DFT results

LDA run on a 6-layer stack of BN in Ab Ca Ab Ca Ab Bc stacking, sites lettered from the bottom, anions in capitals (remark: not checked against measurements) finished: avg. ESP at layer 2 atoms minus avg. ESP at layer 1 atoms (bottom-up numbering) = -126.0 mV, avg. ESP at layer 3 atoms minus avg. ESP at layer 2 atoms (bottom-up numbering) = 136.6 mV, avg. ESP at layer 4 atoms minus avg. ESP at layer 3 atoms (bottom-up numbering) = -136.8 mV, avg. ESP at layer 5 atoms minus avg. ESP at layer 4 atoms (bottom-up numbering) = 142.5 mV, avg. ESP at layer 6 atoms minus avg. ESP at layer 5 atoms (bottom-up numbering) = 131.2 mV